Computed values

r²SCAN gives LuGaB₂O₆ [R-3] (-1.5% biaxial strain in the (0001) plane) a cell length a of 4.668 Å, a lattice parameter c of 15.53 Å, a ρ of 6.158 g/cm³, a mean distance to the closest neighbouring atom of 1.519 Å, a shortest O–neighbor distance in the first coordination shell of 1.373 Å and a longest O bond length in the first coordination shell of 1.373 Å.